DFT results

B2GP-PLYP-D3(BJ)//ωB97X-D3(BJ) run on gaseous ZnBrI, name: bromoiodozinc (remark: not checked against measurements; probably a little low, as the bonds to iodine come out too short) finished: vertical electron affinity = 0.38 eV, VDE of the anion = 2.29 eV
B2GP-PLYP-D3(BJ)//ωB97X-D3(BJ) run on gaseous AlBrI2, name: bromodiiodoaluminium (remark: not checked against measurements) finished: vertical electron affinity = 0.32 eV, adiabatic electron affinity (AEA) = 1.64 eV, VDE of the anion = 2.62 eV
CCSD(T)//ωB97X-D3(BJ) run on gaseous CrI, name: chromium monoiodide (remark: not checked against measurements; probably a little low, as the bonds to iodine come out too short) finished: vertical electron affinity = 1.25 eV
CCSD(T)//ωB97X-D3(BJ) run on gaseous MoF6, name: molybdenum hexafluoride (remark: not checked against measurements; a large triples correction) finished: vertical electron affinity = 3.60 eV, VDE of the anion = 4.54 eV
r2SCAN-D4//ωB97X-D3(BJ) run on gaseous CaI2, name: calcium diiodide (remark: not checked against measurements; probably a little low, as the bonds to iodine come out too short) finished: vertical electron affinity = 1.05 eV, VDE of the anion = 1.44 eV
B2GP-PLYP-D3(BJ)//ωB97X-D3(BJ) run on gaseous LaF, name: lanthanum monofluoride (remark: not checked against measurements) finished: vertical electron affinity = 0.67 eV
ωB97M-V//ωB97X-D3(BJ) run on gaseous Ni(MeCp), name: (methylcyclopentadienyl)nickel (remark: not checked against measurements) finished: vertical electron affinity = 0.51 eV